DFT results

the gas-phase reaction YCp2(OtBu) → YCp2 + OtBu; PBE0-D3(BJ); Y-O distance to the leaving ligand in the reactant 2.013 Å; total Wiberg-Mayer bond order to the leaving ligand 0.96; relaxed force constant of the bond that breaks 291 N/m; Bader charge on the leaving ligand in the reactant -0.73 e; electronic dissociation energy to unrelaxed fragments 486 kJ/mol